DFT results

antipolar Pbca phase of Hf0.5Zr0.5O2, in-plane lattice fixed to the polar phase's (111) plane at -2% biaxial strain, most stable orientation of this phase, one Hf16Zr16O64 special quasirandom structure
functional: HSE06 on r²SCAN+rVV10 geometries
remark: not checked against measurements
theoretical band gap: 5.71 eV

gas-phase reaction MoO2Br2 + SiH(OSiH3)3 → Mo(OSi(OSiH3)3)(OH)Br2, second reactant: a molecular model of a hydride; surface modeled: silica
functional: ωB97M-V//ωB97X-D3(BJ)
remark: not checked against measurements; the new group bends back onto the metal, which a surface may not allow
reaction enthalpy at 298 K: -161.2 kJ/mol
Gibbs energy of reaction at 100 °C and 1 bar: -96.7 kJ/mol
Gibbs energy of reaction at 200 °C and 1 bar: -78.5 kJ/mol
Gibbs energy of reaction at 300 °C and 1 bar: -60.4 kJ/mol
Gibbs energy of reaction at 400 °C and 1 bar: -42.4 kJ/mol